Computed values

## Cu4Al (space group C2/m)
r2SCAN meta-GGA results
theoretical band gap: 0.00 eV